In7Te (Fm-3m), -1.6% uniaxial strain along [111]; r²SCAN; mean NN distance 3.369 Å; minimum first-shell distance around Te 3.369 Å
ScTaCoSi2 (C2/m), +2% biaxial strain in the (010) plane, other dimensions held; r²SCAN; mean NN distance 2.431 Å; minimum first-shell distance around Sc 2.663 Å; longest Sc–X distance (X = first-shell neighbor) 3.459 Å
W6CoMn2Ni3 intermetallic (P4mm), at the lattice parameters of Fe6CoMn2Ni3; GGA-PBEsol; mean NN distance 2.454 Å; mean distance between the tungsten site and the 12 closest atoms 2.466 Å
WC-type NbN (P-6m2), +1.5% shear strain between [0001] and [11-20]; r²SCAN; mean NN distance 2.216 Å; minimum first-shell distance around N 2.216 Å; longest N–X distance (X = first-shell neighbor) 2.245 Å
Zr3PbC (zirconium lead carbide) (Cmcm), +1.6% equibiaxial strain in (010), other strain components zero; r²SCAN; mean NN distance 2.486 Å; minimum first-shell distance around C 2.316 Å; longest C–X distance (X = first-shell neighbor) 2.378 Å
Mg6SeS2Te3 (P31m), +1% biaxial strain in the (0001) plane, other dimensions held; HSE; mean NN distance 2.572 Å; minimum first-shell distance around Te 2.741 Å; longest Te–X distance (X = first-shell neighbor) 2.818 Å
TlNiGaF6 (thallium nickel gallium fluoride) (P312); r²SCAN (remark: doubtful: two programs disagree under PBEsol); mean NN distance 2.017 Å
Y2ScGaO6 (yttrium scandium gallium oxide) (R-3), at the lattice parameters of Y2ScAlO6; r²SCAN; mean NN distance 2.009 Å; mean distance between the gallium site and the 6 closest atoms 1.950 Å
FePb (P6/mmm), spins up-up-down; GGA-PBEsol; mean NN distance 2.716 Å
TiV2CrN4 (titanium vanadium chromium nitride) (R3m), at the lattice parameters of TiNb2CrN4; GGA-PBEsol (remark: doubtful); mean NN distance 2.093 Å; mean distance between the vanadium site and the 6 closest atoms 2.133 Å
BaZrO3 (barium zirconium oxide) (I4/mcm), +2.25% [110]/[001] shear strain; HSE; mean NN distance 2.256 Å; minimum first-shell distance around Zr 2.098 Å; longest Zr–X distance (X = first-shell neighbor) 2.099 Å
UNi2P2 (uranium nickel phosphide) (I4/mmm), uniaxially strained by +2.25% along [110], zero transverse strain; GGA-PBEsol; mean NN distance 2.387 Å; minimum first-shell distance around P 2.263 Å; longest P–X distance (X = first-shell neighbor) 2.394 Å
CrPt3 intermetallic (I4/mmm), at the lattice parameters of CrAu3; GGA-PBEsol; mean NN distance 2.824 Å; mean distance between the platinum site and the 12 closest atoms 2.852 Å
MnRh2Cd4 intermetallic (P4/mmm); r²SCAN; mean NN distance 2.736 Å; a-axis length 4.440 Å; c-axis length 6.589 Å; mean distance between the cadmium site and the 12 closest atoms 2.990 Å
CaMnO2 (P4/mmm), spins up-down-up-down; GGA-PBEsol; mean NN distance 2.048 Å
BaAuP (barium gold phosphide) (P-6m2), uniaxially strained by +1.5% along [0001], zero transverse strain; r²SCAN; mean NN distance 2.847 Å; minimum first-shell distance around P 2.549 Å; longest P–X distance (X = first-shell neighbor) 2.550 Å
PdAu3Ga6 intermetallic (P3m1); GGA-PBEsol; mean NN distance 2.581 Å; a-axis length 4.020 Å; c-axis length 13.03 Å; avg. 1NN shell distance (Ga site) 2.799 Å
SbSe2 (C2/m), +3% equibiaxial strain in (001), other strain components zero; HSE06+D3; mean NN distance 2.496 Å; minimum first-shell distance around Sb 2.562 Å; longest Sb–X distance (X = first-shell neighbor) 2.912 Å
VB4 (vanadium boride) (Immm), at the lattice parameters of MnB4; GGA-PBEsol; mean NN distance 1.778 Å; mean distance between the vanadium site and the 12 closest atoms 2.135 Å
ZrSe2 (zirconium selenide) (R-3m), at the lattice parameters of TiSe2; r2SCAN+D3(BJ); mean NN distance 2.635 Å; mean distance between the zirconium site and the 6 closest atoms 2.635 Å
GeSnSTe (R3m), +1.8% [11-20]/[0001] shear strain; HSE; mean NN distance 2.764 Å; minimum first-shell distance around S 2.723 Å; longest S–X distance (X = first-shell neighbor) 3.284 Å
RbBe4As3 (P4/mmm), on the lattice of CsBe4As3; GGA-PBEsol; mean NN distance 2.446 Å; mean distance between the rubidium site and the 20 closest atoms 3.839 Å
NbMoTe4 (niobium molybdenum telluride) (P-3m1), +2% equibiaxial strain in (0001), other strain components zero; r2SCAN+rVV10; mean NN distance 2.780 Å; minimum first-shell distance around Te 2.755 Å; longest Te–X distance (X = first-shell neighbor) 2.805 Å
NiW intermetallic (Pm-3m), at the lattice parameters of NiMn; GGA-PBEsol; mean NN distance 2.484 Å; mean distance between the tungsten site and the 8 closest atoms 2.484 Å